Simulation summary

Formula & Case & Method & Remark & Result \\
\hline
Ti-doped monoclinic ZrO2 (P21/c) with 12.5% of cation sites substituted & film constrained in plane to the (001) net of the polar phase, biaxially strained by +2%, own lowest-energy orientation, alloy modeled by one Zr28Ti4O64 SQS & HSE06 on r²SCAN+rVV10 geometries & not checked against measurements & computed band gap Eg (counting any defect levels) 4.63 eV \\
perovskite modification of SrHfO3 & (001) epilayer, 0% equibiaxial strain, Pnma & HSE06 on r²SCAN+rVV10 geometries & not checked against measurements & computed band gap Eg 5.85 eV \\
Al-substituted wurtzite Ga0.75Sc0.25N (33.3% cation-site substitution) & fully relaxed Ga20Al16Sc12N48 supercell, one special quasi-random structure & DFT-r2SCAN & the same calculation in HSE06 missed its lab check & computed band gap Eg (counting any defect levels) 3.50 eV \\
Hf0.5Zr0.5O2:Sr (9.38 cat%) in the monoclinic P21/c phase with compensating V_O on 4.69% of sites & fully relaxed Zr15Hf14Sr3O61 supercell, one special quasi-random structure & DFT-PBEsol & not checked against measurements & computed band gap Eg (counting any defect levels) 3.47 eV \\
wurtzite BeO with Zn on 8.33% of the cation sites & stress-free, one quasi-random Be44Zn4O48 cell & DFT-r2SCAN & the same calculation in HSE06 missed its lab check & computed band gap Eg (counting any defect levels) 6.51 eV \\
tetragonal (P42/nmc) HfO2 with Al on 12.5% of the cation sites and compensating vacancies on 3.12% of the O sites & clamped to the polar phase's (111) plane at +2% biaxial strain, in its own lowest orientation, one quasi-random Hf28Al4O62 cell & HSE06 on r²SCAN+rVV10 geometries & not checked against measurements; the tetragonal cell is distorted, and is tetragonal only on average & computed band gap Eg (counting any defect levels) 6.03 eV \\
rutile-type TiO2 incorporating 3 Sc on the Ti sublattice and 1 Sc in the interstices per 16 formula units & minimum-energy configuration among those examined, symmetry P1, at zero applied stress & DFT (LDA) & not checked against measurements; the rutile cell can't hold a distortion that may lower it & computed band gap Eg 2.35 eV \\
cerium-doped Hf0.25Zr0.75O2 in the polar Pca2_1 phase, Ce on 3.12% of cation sites & fully relaxed Zr24Hf7CeO64 supercell, one special quasi-random structure & DFT-PBEsol & not checked against measurements & computed band gap Eg (counting any defect levels) 2.13 eV \\